- Y2Pt2Zn15 [R-3m]: r²SCAN Drude plasma energy ħΩ_p 4.22 eV, vF,rms 5.53 ×10⁵ m/s, bulk resistivity × electron mean free path 16.4 ×10⁻¹⁶ Ω m², smallest principal plasma frequency 3.87 eV, max. plasma freq. 4.85 eV, electrical resistivity times electron mean free path (ρ·λ) for transport along the best axis 12.8 ×10⁻¹⁶ Ω m²
- Nb2Pd9Sb [P4/mmm, no. 123]: r²SCAN Drude plasma energy ħΩ_p 2.55 eV, vF,rms 2.90 ×10⁵ m/s, bulk resistivity × electron mean free path 25.4 ×10⁻¹⁶ Ω m², smallest principal plasma frequency 1.83 eV, max. plasma freq. 2.84 eV, electrical resistivity times electron mean free path (ρ·λ) for transport along the best axis 20.7 ×10⁻¹⁶ Ω m²
- MgPd6Sb2 [C2/m, no. 12]: r²SCAN Drude plasma energy ħΩ_p 5.00 eV, vF,rms 6.40 ×10⁵ m/s, bulk resistivity × electron mean free path 13.1 ×10⁻¹⁶ Ω m², smallest principal plasma frequency 4.28 eV, max. plasma freq. 5.86 eV, electrical resistivity times electron mean free path (ρ·λ) for transport along the best axis 9.75 ×10⁻¹⁶ Ω m²
- SrPt2CuSi2 [P-3m1, no. 164]: r²SCAN Drude plasma energy ħΩ_p 5.99 eV, vF,rms 9.02 ×10⁵ m/s, bulk resistivity × electron mean free path 13.7 ×10⁻¹⁶ Ω m², smallest principal plasma frequency 1.14 eV, max. plasma freq. 7.29 eV, electrical resistivity times electron mean free path (ρ·λ) for transport along the best axis 9.39 ×10⁻¹⁶ Ω m²